First-principles data

| formula | symmetry | functional | total magnetic moment per atom [Bohr magnetons per atom] |
|---|---|---|---|
| Zr$_{12}$Ge$_{2}$N$_{4}$PoTe | No. 25 | r²SCAN | 0.0 |
| CaSb2Br2 | P-3m1 | vdW-DF3-opt2 | 0.0 |
| Ca$_{15}$Ge$_{9}$O$_{32}$ | No. 1 | r²SCAN | 0.0 |
| FeGa$_{3}$O$_{6}$ | No. 206 | r2SCAN+U | 0.0 |
| YNi3Al4O12 | Im-3 | r²SCAN | 0.1 |
| LiScO2 | R-3m | r²SCAN | 0.0 |
| Sr$_{16}$Au$_{2}$Zr$_{3}$Ti$_{11}$O$_{48}$ | No. 1 | r2SCANh | 0.0 |
| Th3As4 | I-43d | r2SCAN+rVV10 | 0.0 |
| RbNb16Si4Te16 | P4/m | r2SCAN+rVV10 | 0.0 |
| Sr$_{3}$PbSc$_{2}$As$_{2}$O$_{12}$ | No. 224 | r²SCAN | 0.0 |
| Ta2IrAl3 | Pm | r²SCAN | 0.0 |
| HfTaB$_{4}$ | No. 191 | r²SCAN | 0.0 |
| Li$_{3}$Ga$_{3}$SiTe$_{4}$S$_{4}$ | No. 81 | r²SCAN | 0.0 |
| La$_{7}$Al$_{4}$B$_{36}$ | No. 139 | r²SCAN | 0.0 |
| Ti$_{9}$Au$_{2}$Si$_{2}$C$_{4}$N$_{2}$ | No. 166 | r²SCAN | 0.0 |
| TaHS$_{2}$ | No. 190 | r2SCAN+rVV10 | 0.0 |